DFT results

* HfMoCN (space group P3m1, No. 156), 1/1 SL: GGA-PBE volume 12 Å³/atom
* MoWSi2C4 (space group P3m1), 2 + 2 superlattice: r²SCAN calculated band gap 0.0 eV
* Ruddlesden–Popper Li₂SrNb₂O₇ (space group I4/mmm, No. 139): revPBE hole mass (harmonic mean over directions) 1.652 m_e
* Au₃CuSn₂Sb₂ (space group P2/m, No. 10), 1/1 SL: PBE+D3(BJ) energy of formation -0.1 eV/atom
* CsKNa₂Au₄ (space group Pmmm, No. 47), 1/1 SL: GGA-PBE volume 29 Å³/atom
* rock-salt TiN (space group Fm-3m): vdW-DF-cx calculated band gap 0.0 eV; vs lab value: band gap = 0 eV (rock-salt (B1), a metal, no gap)
* anti-Ruddlesden–Popper Ca₄As₂O: mBJ calculated band gap 1.8 eV
* HfSi₂C₃ (space group P6₃mc, No. 186): TPSS energy of formation -0.2 eV/atom